Calculated properties

r²SCAN+rVV10//rev-vdW-DF2 predicts that CH₂CHCH₂* on Mo(111) (in-plane cell area 1.2 nm²) has an E_f per adsorbate at 0.8 nm⁻² (average, referenced to CH₄(g) and H₂(g)) of 1.73 eV, an E_f per adsorbate at 1.7 nm⁻² (average, referenced to CH₄(g) and H₂(g)) of 1.75 eV, an E_f per adsorbate at 2.5 nm⁻² (average, referenced to CH₄(g) and H₂(g)) of 1.75 eV, an E_f per adsorbate at 3.3 nm⁻² (average, referenced to CH₄(g) and H₂(g)) of 1.74 eV, an E_f per adsorbate at 4.2 nm⁻² (average, referenced to CH₄(g) and H₂(g)) of 1.84 eV and an E_f per adsorbate at 5.0 nm⁻² (average, referenced to CH₄(g) and H₂(g)) of 2.08 eV.